DFT results

LDA run on Hf2VSSe5 (space group P3m1) finished: net spin moment = 0.12 Bohr magnetons per atom
HSE06 run on VSrF6 (space group No. 166) finished: ΔHf = -3.50 eV atom⁻¹